Simulation summary

compound  symmetry  method  mean spin splitting at the Fermi level in r2SCAN [meV]
PtGeTe$_{3}$  R3m, rhombohedral  r2SCAN with spin-orbit coupling  39
TaHgS$_{2}$  P-6m2, hexagonal  r2SCAN with spin-orbit coupling  142
Ba2PtBi2  Imm2  r2SCAN with spin-orbit coupling  138
PbPtSe  R3  r2SCAN with spin-orbit coupling  95
Zr2Te5S  Pm  r2SCAN with spin-orbit coupling  50
Pt2H  Cmm2  r2SCAN with spin-orbit coupling  85
PtBiSe  P2$_{1}$3, cubic  r2SCAN with spin-orbit coupling  59
SrAu3Ge  P4mm  r2SCAN with spin-orbit coupling  164
RhLaGe$_{3}$  I4mm, tetragonal  r2SCAN with spin-orbit coupling  39
Bi$_{3}$Ni$_{2}$Hf$_{2}$  R3m, rhombohedral  r2SCAN with spin-orbit coupling  116
ZrHfBCl$_{2}$  P3m1, trigonal  r2SCAN with spin-orbit coupling  51
TaSeS  R3m, rhombohedral  r2SCAN with spin-orbit coupling  206